First-principles data

* CaZn (Pnma, no. 62): DFT (LDA) volume 24 Å3/atom
* Nb4Cu3 (I4/mmm, no. 139): PET-OMAD-S (machine-learned potential) E_form 0.1 eV per atom
* Hg3Sn3S2Te4 (P4mm, no. 99), in the unit cell of Pb3Sn3S2Te4: DFT (LDA) electronic density of states near the Fermi level (within about 0.4 eV) 0.363 states/eV per atom
* TiCo6Al6 (Immm, no. 71), ε_biax = -2% in the (001) plane: DFT (PBEsol) volume 12 Å3/atom